Be(NH3)4Cl2 [Pna21] / r2SCAN+rVV10 / electrons per atom (filled shells, N 2p): 4.3 / band centre from the valence band top (filled shells, N 2p): -4.91 eV / electrons per atom (filled shells, H 1s): 0.5 / band centre from the valence band top (filled shells, H 1s): -5.92 eV / electrons per atom (filled shells, Cl 3p): 5.7 / band centre from the valence band top (filled shells, Cl 3p): -0.25 eV
C14H12N2O4S [P21] / r2SCAN+rVV10 / electrons per atom (filled shells, C 2p): 2.8 / band centre from the valence band top (filled shells, C 2p): -4.38 eV / electrons per atom (filled shells, H 1s): 0.7 / band centre from the valence band top (filled shells, H 1s): -5.53 eV / electrons per atom (filled shells, O 2p): 4.6 / band centre from the valence band top (filled shells, O 2p): -3.37 eV